{"formula": "oxygen–magnesium neutral-atom pair in isolation", "case": "lowest electronic state found, head-on collision, by centre-of-mass energy", "xc": "scalar-relativistic Hartree-Fock", "remark": "not checked against measurements", "classical turning point at 1000 eV [Å]": 0.3035, "classical turning point at 3000 eV [Å]": 0.1725}
{"formula": "vacancy-compensated Er-doped Pca2₁ Hf0.5Zr0.5O2, Er on 12.5% of cation sites and vacancies on 3.12% of O sites", "case": "stress-free, one quasi-random Hf14Zr14Er4O62 cell, single domain, axis 1 the long one and 3 along the polarization as counted from fluorite", "xc": "r2SCAN", "remark": "not checked against measurements", "e31 [C/m²]": -0.21, "e32 [C/m²]": -1.08, "e15 [C/m²]": 0.16, "e24 [C/m²]": 0.71}
{"formula": "sulfur–germanium neutral-atom pair in isolation", "case": "lowest electronic state found, classical scattering by the repulsive part of the potential, S striking Ge at rest, by laboratory energy", "xc": "scalar-relativistic r2SCAN", "remark": "not checked against measurements", "nuclear stopping cross-section S_n(E) at E = 144 eV [eV Å²]": 205, "nuclear stopping cross-section S_n(E) at E = 432 eV [eV Å²]": 358, "nuclear stopping cross-section S_n(E) at E = 1441 eV [eV Å²]": 615, "nuclear stopping cross-section S_n(E) at E = 4324 eV [eV Å²]": 873}
{"formula": "gas-phase dissociative ionization e⁻ + RuCpMe(CO) → RuCpMe⁺ + CO + 2 e⁻", "xc": "ωB97M-V//ωB97X-D3(BJ)", "remark": "not checked against measurements", "thermodynamic threshold energy at 0 K [eV]": 8.66}
{"formula": "Hf0.5Zr0.5O2:(Y,F) in the polar Pca2₁ phase, 6.25% cation-site Y and 3.12% anion-site F", "case": "stress-free, one quasi-random Hf15Zr15Y2O62F2 cell", "xc": "HSE06", "average low-frequency dielectric constant at constant strain": 22.3, "κ along the long axis a (static, fixed strain)": 19.3, "static dielectric constant along b at fixed strain": 23.7, "clamped static relative permittivity along the polar axis c": 23.7}
{"formula": "am-InGaZnO4", "case": "Zn atom (bonded to 4 O; 3.24 Å from the defect) at an O vacancy holding one H (charge -1; as H on metal; the missing O was bonded to 2 Ga and 1 Zn; nearest metals Ga at 1.6 Å, Zn at 1.6 Å, Ga at 1.9 Å, Zn at 3.6 Å and Ga at 3.8 Å)", "xc": "r2SCAN", "remark": "such values missed their lab check; a learned potential made the glass; metals trap two of the electrons, and in HSE06 such forms are almost never as stable as charge +1; includes a lasting rearrangement of the glass", "⁶⁷Zn NMR quadrupolar coupling parameter C_Q [MHz]": 30.1, "η_Q": 0.25}
{"formula": "AlMe3 adsorbed on a free monolayer of MoS2, with one top S in 16 missing", "case": "coverage 0.72 per nm², intact", "xc": "HSE06-D3//r2SCAN+rVV10", "remark": "not checked against measurements; counts from the monomer, though the vapour can be largely dimers", "adsorption energy (negative if bound) [eV]": -0.89}
{"formula": "five-coordinate site of α-AlF3(01-12)", "case": "reaction Al(NH2)* + F* + NH3(g) → Al(NH2)2* + HF(g) at a top Al atom (originally bonded to 5 F), 1.92 nm² cell", "xc": "r2SCAN+rVV10", "remark": "not checked against measurements", "reaction energy for uptake of the ligand [eV]": 0.99}
{"formula": "SiF4 on the bare RuAl(110) surface", "case": "coverage 1.00 per nm², reacted: split into SiF3 (on Ru) and F (on Al and Ru), 1 Si-F bond opened", "xc": "r2SCAN+rVV10", "remark": "this method missed its lab check; other products may be lower", "adsorption energy with surface reaction, referenced to the gas-phase molecule (exothermic negative) [eV]": -0.96}
{"formula": "3-layer stack of H-MoTe2 in AbA BcB CaC stacking", "case": "sites lettered from the bottom, anions in capitals, in an applied vertical field D/ε0, positive upward, atoms held fixed", "xc": "r2SCAN+rVV10", "remark": "not checked against measurements", "perpendicular electronic 2D polarizability α_2D/ε_0 (slope of potential step vs. external field) [Å]": 18.88}
{"formula": "ZrCp(NMe2)3 adsorbed on bare Ir(111)", "case": "coverage 0.98 per nm², intact", "xc": "rev-vdW-DF2", "remark": "at best metastable, as a reacted form is lower in r2SCAN+rVV10", "shortest adsorbate–surface N–Ir distance [Å]": 2.20}
{"formula": "aqueous-phase reaction between Cl2 and Ga(OH)2(AsH2)(H2O) forming AsH2Cl and GaCl(OH)2(H2O)", "case": "undissociated molecules at 1 mol/L in pure water, no explicit solvent", "xc": "ωB97M-V/C-PCM//B3LYP-D4", "remark": "checked against only a few measurements", "Δ_rG(25 °C) [kJ/mol]": -268.5}
{"formula": "a-HfO2 with a surface OH coverage of 6.7 per nm²", "case": "MoO2Br2 adsorbed, 1.19 nm² cell", "xc": "ωB97M-V//r2SCAN+rVV10", "remark": "not checked against measurements; one patch of a glass that a learned potential made", "adsorption energy for molecular (undissociated) adsorption, negative if favorable [eV]": -2.05}
{"formula": "substitutional Sb atom in the top layer of Nb(110)", "xc": "BEEF-vdW on rescaled rev-vdW-DF2 geometries", "remark": "the same calculation in rev-vdW-DF2 missed its lab check on pure metals", "substitution energy of Sb for Nb (Sb referenced to gas-phase SbH3 minus 3/2 H2, Nb to solid Nb) [eV]": -3.31, "segregation energy relative to the equivalent site 4.6 Å below the surface (negative if this site is favored) [eV]": -1.19}
{"formula": "substitutional Br at a site 3.0 Å below the Ru(10-10) surface", "xc": "r2SCAN+rVV10 on rescaled rev-vdW-DF2 geometries", "remark": "the same calculation in rev-vdW-DF2 missed its lab check on pure metals", "Br_Ru defect formation energy with chemical potentials fixed by gas-phase HBr minus ½ H2 for Br and the elemental solid for Ru [eV]": 4.65, "segregation energy relative to the equivalent site 4.6 Å below the surface (negative if this site is favored) [eV]": -0.02}
{"formula": "gas-phase reaction AlCl2(NEtMe) → AlCl2(NHMe) + C2H4", "xc": "CCSD(T)//PBE0-D3(BJ)", "remark": "not checked against measurements", "heat of reaction at 298 K (ΔH, negative if exothermic) [kJ/mol]": 73.3}
{"formula": "amorphous Ta2O5 with 4.7 OH per nm²", "case": "reaction O-H* + Ru(EtCp)2 → O-Ru(EtCp)* + EtCpH (Ru(EtCp)2 = bis(ethylcyclopentadienyl)ruthenium) at a full inhibitor layer of (dimethylamino)trimethylsilane (bound by SiMe3(NMe2) + H* → SiC3H9* + C2H7N; 3.9 per nm²), less one molecule per cell,, 1.27 nm² cell", "xc": "r2SCAN+rVV10", "remark": "one patch of a glass that a learned potential made; the slab has a lower form", "q_Bader of the reacting O atom at the transition state [e]": -1.13, "q_Bader of the reacting H atom at the transition state [e]": 0.10, "q_Bader of the reacting Ru atom at the transition state [e]": 0.79, "q_Bader of the reacting C atom at the transition state [e]": -0.01}
{"formula": "Zr adatom on Al-terminated D023 Al3Zr(110)", "case": "ideal cut, lowest-energy termination", "xc": "r2SCAN + transition-state theory with r2SCAN vibrations", "remark": "this method missed its lab check on pure metals' adatoms; its lowest form is Zr on Al's site plus Al adatom; uses lower magnetic states in which it wasn't relaxed", "log10 of the defect diffusion coefficient along [-110] in cm²/s at 300 °C": -12.1, "log10 of the surface mass-transport diffusivity δD (cm³/s) at 100 °C along [-110], stoichiometric crystal": -45.6, "log10 of the surface mass-transport diffusivity δD (cm³/s) at 300 °C along [-110], stoichiometric crystal": -33.1, "log10 of the surface mass-transport diffusivity δD (cm³/s) at 400 °C along [-110], stoichiometric crystal": -29.6}
{"formula": "monoclinic ZrO2(-111) hydroxylated to 4.5 bridged OH groups/nm²", "case": "surface O atom (bonded to 2 H and Zr; donating an H bond to S; 1.0 Å above the adsorbate-free surface's top heavy atom) beside reacted EtSH (split into C2H5S (on Zr) and H (on O)), coverage 0.75 per nm²", "xc": "r2SCAN+rVV10", "remark": "other products may be lower", "shortest O–H bond length [Å]": 0.97, "longest O–H bond [Å]": 1.00, "interatomic distance between bonded O and Zr atoms [Å]": 2.31, "H···A contact length of the donated hydrogen bond (A = S) [Å]": 2.14}
{"formula": "an O vacancy with added N near the interface of amorphous HfO2 on amorphous In2O3", "case": "1.0 Å into the amorphous HfO2 from interface 1", "xc": "HISS", "remark": "one site in one model; a lower structure may be missing; not checked against measurements", "energy gain on capture of a free N atom (positive if bound), Fermi level at the a-In2O3 conduction band minimum [eV]": 4.50}
{"formula": "gas-phase oxidative addition Rh(C2H4)Cp + H2 → RhH2(C2H4)Cp", "xc": "transition-state theory with Eckart tunneling on ωB97M-V//ωB97X-D3(BJ)", "remark": "this method missed its lab check on rates; in ωB97M-V at 300 °C it's limited by collisions, so only an upper bound; overstated, as the saddle lies below the reactants; may be far slower at low pressure", "log10(k_∞/cm³ molecule⁻¹ s⁻¹) at 100 °C": -8.8, "log10(k_∞/cm³ molecule⁻¹ s⁻¹) at 200 °C": -8.8, "log10(k_∞/cm³ molecule⁻¹ s⁻¹) at 300 °C": -8.7, "log10(k_∞/cm³ molecule⁻¹ s⁻¹) at 400 °C": -8.7}
{"formula": "free-standing (110) film of 7 cation layers cut from zinc blende (F-43m) ZnO", "case": "indexed on a 4.5 × 4.5 × 4.5 Å cell, bare", "xc": "r2SCAN+rVV10", "remark": "this method missed its lab check", "cation interlayer relaxation Δd_1,2 vs. bulk (counted from the surface inward, top and bottom averaged) [%]": -17.2, "cation interlayer relaxation Δd_2,3 vs. bulk (counted from the surface inward, top and bottom averaged) [%]": 4.1, "cation interlayer relaxation Δd_3,4 vs. bulk (counted from the surface inward, top and bottom averaged) [%]": -1.1}
{"formula": "diarsenic triselenide", "sg": "C2/m", "case": "Ru_As defect, on the 4i site with 6 Se neighbours at a mean 2.68 Å", "xc": "r2SCAN+rVV10", "QTAIM charge of the Ru atom with the defect in the +1 charge state [e]": 0.61, "QTAIM charge of the Ru atom with the defect in the 0 charge state [e]": 0.55, "QTAIM charge of the Ru atom with the defect in the -1 charge state [e]": 0.44, "QTAIM charge of the Ru atom with the defect in the -3 charge state [e]": 0.42}
{"formula": "Si-N bond breaking by HF(aq) in SiCN modeled as a Si(CH3)2(NH2)-NHSiH3 cluster", "case": "3 further explicit waters, etchant at 1 mol/L, associative path", "xc": "r2SCAN-D4/SMD//B3LYP-D4", "remark": "this method missed its lab check", "ΔG of the reactant complex vs. separated reactants (25 °C) [kJ/mol]": -12.9, "free energy of the Si–F bond-forming transition state TS1 relative to the isolated reactants at 25 °C [kJ/mol]": 8.4, "ΔG of the first intermediate (adduct) vs. separated reactants at 25 °C [kJ/mol]": -26.9, "Gibbs energy ΔG of the 2nd intermediate (addition complex) relative to the infinitely separated reactants at 25 °C [kJ/mol]": 18.4, "TS3 free energy vs. free reactants (H transfer with Si-N bond rupture, 25 °C) [kJ/mol]": 19.2, "ΔG(separated reactants → product complex) at 25 °C [kJ/mol]": -61.2}
{"formula": "polar orthorhombic (Pca21) ZrO2 with Gd on 6.25% of the cation sites and compensating vacancies on 1.56% of the O sites", "case": "(001) film at -2% biaxial strain, one quasi-random Zr30Gd2O63 cell, single domain, axis 1 the long one and 3 along the polarization as counted from fluorite", "xc": "PBEsol", "remark": "not checked against measurements; functionals disagree widely", "e33 [C/m²]": 0.12}
{"formula": "non-defect Si-O bond near the interface of a-SiO2 covered by a-La2O3", "case": "2.7 Å into the amorphous SiO2 from interface 1, total charge 0, reaction: Si-O + H2O → Si-OH + H-O", "xc": "RPBE + transition-state theory with a kT/h prefactor", "remark": "one path at one site in one model; more than one step, with one saddle converged; not checked against measurements", "base-10 logarithm of the zero-point-corrected forward rate in s⁻¹ at 125 °C": 9.7, "base-10 logarithm of the zero-point-corrected forward rate in s⁻¹ at 400 °C": 11.3, "log10 of the ZPE-corrected reverse rate constant in s⁻¹ at 125 °C": -8.4, "log10 of the ZPE-corrected reverse rate constant in s⁻¹ at 400 °C": 0.5}
{"formula": "amorphous In-Ga-Zn-O (In:Ga:Zn = 2:1:2)", "case": "In atom (neighbours O at 2.06, 2.16, 2.17, 2.26, 2.32 and 2.55 Å; nearest metal Zn at 3.23 Å; 5.55 Å from the defect) at an O vacancy (charge +1; the missing O was bonded to 1 In, 1 Ga and 1 Zn; nearest metals In at 2.1 Å, Zn at 2.2 Å, Ga at 2.5 Å, Zn at 3.4 Å and Zn at 3.5 Å)", "xc": "r2SCAN", "remark": "a learned potential made the glass; it may ionize in a larger cell; this form is never the stable one in HSE06", "integrated s spin density within the atom's PAW sphere [electrons]": 0.004, "α minus β p-electron population in the atom's PAW sphere [electrons]": 0.001, "d-projected spin population within the atomic PAW sphere [electrons]": 0.001}
{"formula": "amorphous In-Ga-Zn oxide (In:Ga:Zn = 3:2:1)", "case": "O atom (bonded to 3 In and 1 Ga; 3.86 Å from the defect) at interstitial H (charge -1; as H on metal; nearest metals Zn at 1.8 Å, In at 1.9 Å, Ga at 2.9 Å, Zn at 3.1 Å and In at 3.1 Å)", "xc": "r2SCAN", "remark": "such values missed their lab check; a learned potential made the glass; usually not the lowest form at this charge", "¹⁷O quadrupolar coupling constant C_Q [MHz]": 2.88, "η_Q": 0.08}
{"formula": "wurtzite GaN co-doped with Li (4.17% of cation sites) and Si (8.33% of cation sites)", "case": "stress-free, one quasi-random Ga42Si4Li2N48 cell, single domain", "xc": "PBEsol", "remark": "not checked against measurements", "e33 [C/m²]": 0.77, "e31 [C/m²]": -0.41, "e15 [C/m²]": -0.29, "e31,f [C/m²]": -0.60}
{"formula": "alpha-Al2O3", "sg": "R-3c", "case": "N on O's site next to a vacancy of O, charge +2, spin 1/2, about C1 symmetry, nucleus: Al with 4 O at 1.80 to 1.92 Å and 1 N at 1.92 Å, 1.92 Å from the atom with the most spin", "xc": "DD-PBE0 on HSE06 geometries", "²⁷Al C_Q [MHz]": 10.3, "Voronoi atomic spin population ρ [electrons]": -0.005}
{"formula": "wurtzite AlN co-doped with Ca (16.7% of cation sites) and Ti (16.7% of cation sites)", "case": "(0001) film at +1% biaxial strain, one quasi-random Al32Ca8Ti8N48 cell", "xc": "r2SCAN+rVV10", "crystal volume per cation-sublattice site [Å³]": 23.55, "axial ratio c/a": 1.538, "mean u parameter": 0.3918, "in-plane film stress, averaged over the two in-plane directions (tensile > 0) [GPa]": 3.0}
{"formula": "HF-assisted Si-O hydrolysis step in aqueous etching of SiO2 (modeled by the Si(OSiH3)F2-OSiH3 cluster)", "case": "3 further explicit waters, etchant at 1 mol/L, associative path", "xc": "ωB97M-V/SMD//B3LYP-D4", "remark": "this method missed its lab check", "Gibbs free energy of activation ΔG‡ at 25 °C for the greatest climb from the reactants or any previously reached minimum [kJ/mol]": 58.4, "common logarithm of the transition-state theory (TST) rate per bond per second in 1 molar etchant at 25 °C": 2.6, "log10 of the bimolecular Eyring rate constant per bond (L mol⁻¹ s⁻¹, 25 °C, dilute limit)": 2.6}